Formula; Space group; System; experiment; Functional; Remark; Result
orthorhombic CoDy6Te2; Amm2; -; -; r²SCAN; 4f moments left out; "maximum local magnetic moment 0.99 μ_B; magnetization 0.00 T; magnitude of the spin polarisation P at the Fermi energy 0.00 %; FM stabilisation energy against the most favourable competing order -25 meV per magnetic atom"
hexagonal MnNbSi; P-62m; -; -; r²SCAN; -; heat of formation -0.60 eV per atom
tetragonal ZnPdTi4; P4/mmm; (1 0 2) face; -; r²SCAN; -; vacuum work function 4.02 eV
rhombohedral InSbTe3; R3m; -; -; r2SCAN+rVV10; -; "shear modulus G 11 GPa; modulus of elasticity 29 GPa"
Cr3Si-type HgTi3; -; (1 0 0) face; -; r²SCAN; -; surface formation energy 1.92 J m⁻²
cubic AlAgCs2F6; Fm-3m; -; -; derived from G0W0@HSE06; -; E_g(G0W0) − E_g(HSE06) 2.35 eV
monoclinic MgCu2SiSeS3; Cm; -; -; HSE06; -; "calculated smallest valence-to-conduction band separation at the same k-point 2.71 eV; calculated band gap with SOC 2.70 eV"
rhombohedral NiCo2V; R-3m; -; -; r²SCAN; -; "maximum local magnetic moment 1.12 μ_B; magnetization 0.30 T; magnitude of the spin polarisation P at the Fermi energy 37 %"
Li2CdGeS4; I-4; -; Li2CdGeS4 (Pmn21): optical gap = 3.1 eV (diffuse-reflectance spectroscopy); HSE06; -; calculated E_g 3.78 eV
tetragonal GaNaTe2; I4/mcm; -; -; r2SCAN+rVV10; -; "shear modulus G 11 GPa; modulus of elasticity 28 GPa"
rhombohedral In2Hg3S6; R3; -; -; r2SCAN+rVV10; -; "shear modulus G 13 GPa; modulus of elasticity 35 GPa"
CoZn3; P63/mmc; (11-20) surface; -; r²SCAN; -; vacuum work function 4.38 eV
monoclinic AlNaK2O3; C2/m; (0 0 1) face; -; r²SCAN; -; surface formation energy 0.58 J m⁻²
tetragonal Th2YSi2; P4/mbm; (3 0 1) face; -; r²SCAN; -; surface formation energy 1.44 J m⁻²
tetragonal CuPd4Fe3; P4/mmm; -; -; r²SCAN; -; heat of formation -0.13 eV per atom
hexagonal Ta7LuO19; P-6c2; (10-11) face; -; r²SCAN; -; surface formation energy 1.41 J m⁻²